Computed values

compound & symmetry & case & method & remark & surface energy [J/m²] \\
\hline
titanium tin oxide Ti3SnO & Pm-3m & (111) facet & r²SCAN & - & 1.22 \\
Li2In5 & C2/m & (201) surface & r²SCAN & - & 0.48 \\
Co-Ni compound Co3Ni & P6_3/mmc & (10-10) facet & r²SCAN & - & 2.44 \\
strontium oxide SrO3 & Aea2 & (100) facet & r²SCAN & - & 0.55 \\
zirconium titanium indium nitride ZrTiInN & P-3m1 & (10-10) facet & r²SCAN & - & 1.43 \\
Y-Pd-Zn compound Y4PdZn & F-43m & (110) facet & r²SCAN & - & 1.17 \\
silver orthosilicate & P4_2/n & (221) facet & r²SCAN & - & 0.63 \\
Ga5P3Te3 & Pmm2 & (100) surface & r²SCAN & - & 0.53 \\
tantalum chromium silicide Ta2Cr3Si & P6_3/mmc & (10-11) facet, no spin & r²SCAN & - & 3.44 \\
6H-Ba4O9Ta2 & P6_3/m & (10-10) facet & r²SCAN & - & 0.86 \\
ditantalum pentoxide & C2 & (100) facet & r²SCAN & perhaps lowered by a distortion & 0.25 \\
Sr-Zn compound SrZn5 & P6/mmm & (21-30) facet & r²SCAN & - & 0.98 \\
MgCdSe2 & Pna21 & (320) surface & r2SCAN+rVV10 & - & 0.52 \\
erbium nickel phosphide ErNi4P2 & P4_2/mnm & (221) facet, no spin & r²SCAN & - & 1.70 \\
InSbTe3 & R3m & (0001) facet & r2SCAN+rVV10 & - & 0.15 \\
zirconium germanide Zr2Ge & I4/mcm & (001) facet & r²SCAN & - & 2.01 \\